Calculated properties

r2SCAN+U predicts that Ca2CrNb2O8 (P-1) has an elastic tensor component C11 of 239 GPa, an elastic tensor component C12 of 101 GPa, an elastic tensor component C13 of 70.7 GPa, an elastic tensor component C22 of 134 GPa, an elastic tensor component C23 of 64.7 GPa and an elastic tensor component C33 of 134 GPa.
r²SCAN gives Pt3Pd4Fe2 (C2/m, no. 12) an elastic tensor component C44 of 97.0 GPa, an elastic tensor component C55 of 63.8 GPa, an elastic tensor component C66 of 97.3 GPa, an elastic tensor component C15 of 22.3 GPa, an elastic tensor component C25 of 3.1 GPa and an elastic tensor component C35 of -33.9 GPa.
r²SCAN predicts that Ir6Ti2B (Fm-3m, no. 225) has an elastic tensor component C11 of 527 GPa, an elastic tensor component C12 of 200 GPa and an elastic tensor component C44 of 171 GPa.
r²SCAN predicts that BaIrAs2 (Cmcm) has an elastic tensor component C44 of -0.1 GPa, an elastic tensor component C55 of 46.7 GPa and an elastic tensor component C66 of 42.3 GPa.
r2SCAN+rVV10 gives C16H12O2 (P21, no. 4) an elastic tensor component C46 of 0.6 GPa.
r²SCAN predicts that MoGd2O6 (I-42m, no. 121) has an elastic tensor component C11 of 155 GPa, an elastic tensor component C12 of 106 GPa, an elastic tensor component C13 of 103 GPa, an elastic tensor component C33 of 208 GPa, an elastic tensor component C44 of 11.6 GPa and an elastic tensor component C66 of 74.7 GPa.
r²SCAN predicts that lanthanum oxysulfate (C2/c, no. 15) has an elastic tensor component C44 of 61.9 GPa, an elastic tensor component C55 of 41.8 GPa, an elastic tensor component C66 of 31.5 GPa, an elastic tensor component C15 of -6.8 GPa, an elastic tensor component C25 of 7.7 GPa and an elastic tensor component C35 of 4.4 GPa.
r²SCAN gives Zn4Ru2La3 (C2/m, no. 12) an elastic tensor component C44 of 19.2 GPa, an elastic tensor component C55 of 24.6 GPa, an elastic tensor component C66 of 18.3 GPa, an elastic tensor component C15 of -11.7 GPa, an elastic tensor component C25 of -7.6 GPa and an elastic tensor component C35 of -7.1 GPa.
r2SCAN+rVV10 predicts that Ba2SiTe2S2 (P21/m) has an elastic tensor component C11 of 52.8 GPa, an elastic tensor component C12 of 19.3 GPa, an elastic tensor component C13 of 21.7 GPa, an elastic tensor component C22 of 64.6 GPa, an elastic tensor component C23 of 19.1 GPa and an elastic tensor component C33 of 56.0 GPa.
r²SCAN gives AgPd2Ca3 (Cmmm, no. 65) an elastic tensor component C44 of 25.3 GPa, an elastic tensor component C55 of 25.2 GPa and an elastic tensor component C66 of 21.5 GPa.
r²SCAN predicts that ZrSr7Si6O21 (R-3, no. 148) has an elastic tensor component C11 of 156 GPa, an elastic tensor component C12 of 56.6 GPa, an elastic tensor component C13 of 65.3 GPa, an elastic tensor component C33 of 118 GPa, an elastic tensor component C44 of 45.3 GPa and an elastic tensor component C14 of -6.9 GPa.
r2SCAN+U+rVV10 predicts that K3Ti2Br9 (P21) (remark: elastically unstable) has an elastic tensor component C11 of 25.6 GPa, an elastic tensor component C12 of 8.2 GPa, an elastic tensor component C13 of 14.5 GPa, an elastic tensor component C22 of 25.2 GPa, an elastic tensor component C23 of 7.7 GPa and an elastic tensor component C33 of 25.1 GPa.
r2SCAN+rVV10 gives Ba5OSe4 (I4, no. 79) an elastic tensor component C16 of -7.5 GPa.
r²SCAN predicts that Hf5ScSi4 (P4/m, no. 83) has an elastic tensor component C16 of -0.8 GPa.
r2SCAN+rVV10 predicts that BiInS2 (P21/m) has an elastic tensor component C11 of 65.5 GPa, an elastic tensor component C12 of 26.2 GPa, an elastic tensor component C13 of 32.8 GPa, an elastic tensor component C22 of 79.7 GPa, an elastic tensor component C23 of 22.1 GPa and an elastic tensor component C33 of 43.4 GPa.
r2SCAN+U gives MnCa3O4 (Pmmm, no. 47) an elastic tensor component C11 of 236 GPa, an elastic tensor component C12 of 69.1 GPa, an elastic tensor component C13 of 74.7 GPa, an elastic tensor component C22 of 234 GPa, an elastic tensor component C23 of 68.7 GPa and an elastic tensor component C33 of 235 GPa.
r2SCAN+rVV10 gives IrLa4SeS2 (P2/m, no. 10) an elastic tensor component C44 of 55.5 GPa, an elastic tensor component C55 of 30.7 GPa, an elastic tensor component C66 of 39.5 GPa, an elastic tensor component C15 of 1.2 GPa, an elastic tensor component C25 of 15.5 GPa and an elastic tensor component C35 of 5.8 GPa.
r²SCAN gives ScMg3Zn8 (P3m1) an elastic tensor component C11 of 146 GPa, an elastic tensor component C12 of 54.0 GPa, an elastic tensor component C13 of 39.0 GPa, an elastic tensor component C33 of 161 GPa, an elastic tensor component C44 of 44.2 GPa and an elastic tensor component C14 of -4.4 GPa.
r²SCAN gives rock-salt scandium arsenide an elastic tensor component C11 of 205 GPa, an elastic tensor component C12 of 35.7 GPa and an elastic tensor component C44 of 49.3 GPa.
r2SCAN+U+rVV10 predicts that cesium tetraiodoferrate(III) (P21/c, no. 14) has an elastic tensor component C44 of 5.6 GPa, an elastic tensor component C55 of 4.9 GPa, an elastic tensor component C66 of 3.7 GPa, an elastic tensor component C15 of 2.0 GPa, an elastic tensor component C25 of 0.2 GPa and an elastic tensor component C35 of -1.7 GPa.
r²SCAN gives Sc5Si6 (Cmmm, no. 65) an elastic tensor component C11 of 225 GPa, an elastic tensor component C12 of 39.8 GPa, an elastic tensor component C13 of 78.1 GPa, an elastic tensor component C22 of 253 GPa, an elastic tensor component C23 of 45.4 GPa and an elastic tensor component C33 of 160 GPa.
r²SCAN gives Zr2NiLaN4 (Cmcm, no. 63) an elastic tensor component C11 of 400 GPa, an elastic tensor component C12 of 126 GPa, an elastic tensor component C13 of 93.4 GPa, an elastic tensor component C22 of 399 GPa, an elastic tensor component C23 of 130 GPa and an elastic tensor component C33 of 351 GPa.
r²SCAN gives bismuth trifluoride (Pnma, no. 62) an elastic tensor component C11 of 147 GPa, an elastic tensor component C12 of 31.8 GPa, an elastic tensor component C13 of 19.4 GPa, an elastic tensor component C22 of 166 GPa, an elastic tensor component C23 of 45.5 GPa and an elastic tensor component C33 of 107 GPa.
r²SCAN predicts that GaAu6Ca2 (P-3m1, no. 164) has an elastic tensor component C11 of 105 GPa, an elastic tensor component C12 of 81.9 GPa, an elastic tensor component C13 of 90.4 GPa, an elastic tensor component C33 of 111 GPa, an elastic tensor component C44 of 18.5 GPa and an elastic tensor component C14 of 8.2 GPa.
r²SCAN gives YScCo2Ga (Imm2) an elastic tensor component C11 of 161 GPa, an elastic tensor component C12 of 88.3 GPa, an elastic tensor component C13 of 77.1 GPa, an elastic tensor component C22 of 172 GPa, an elastic tensor component C23 of 61.3 GPa and an elastic tensor component C33 of 113 GPa.
r2SCAN+rVV10 predicts that SnKS4 (P21/c, no. 14) has an elastic tensor component C46 of 6.5 GPa.
r2SCAN+rVV10 predicts that In3RbS5 (P2/m, no. 10) has an elastic tensor component C11 of 66.2 GPa, an elastic tensor component C12 of 16.7 GPa, an elastic tensor component C13 of 33.7 GPa, an elastic tensor component C22 of 110 GPa, an elastic tensor component C23 of 24.1 GPa and an elastic tensor component C33 of 75.4 GPa.
r²SCAN gives Ga2Co4Y2La (C2/m, no. 12) an elastic tensor component C11 of 116 GPa, an elastic tensor component C12 of 44.0 GPa, an elastic tensor component C13 of 65.2 GPa, an elastic tensor component C22 of 159 GPa, an elastic tensor component C23 of 77.3 GPa and an elastic tensor component C33 of 142 GPa.
r²SCAN gives GaZn5Ni6 (P2/m, no. 10) an elastic tensor component C11 of 305 GPa, an elastic tensor component C12 of 131 GPa, an elastic tensor component C13 of 79.0 GPa, an elastic tensor component C22 of 266 GPa, an elastic tensor component C23 of 119 GPa and an elastic tensor component C33 of 315 GPa.
r2SCAN+rVV10 gives Ba2Ca2BiPO (I4mm) an elastic tensor component C11 of 93.0 GPa, an elastic tensor component C12 of 34.2 GPa, an elastic tensor component C13 of 23.0 GPa, an elastic tensor component C33 of 76.8 GPa, an elastic tensor component C44 of 22.5 GPa and an elastic tensor component C66 of 53.8 GPa.
r2SCAN+rVV10 gives Ba6N3HBr2 (P-3m1, no. 164) an elastic tensor component C11 of 68.2 GPa, an elastic tensor component C12 of 28.3 GPa, an elastic tensor component C13 of 26.6 GPa, an elastic tensor component C33 of 70.1 GPa, an elastic tensor component C44 of 23.3 GPa and an elastic tensor component C14 of -8.1 GPa.
r2SCAN+rVV10 gives Sn2La5Te2 (Cmce, no. 64) an elastic tensor component C44 of 27.0 GPa, an elastic tensor component C55 of 26.8 GPa and an elastic tensor component C66 of 11.6 GPa.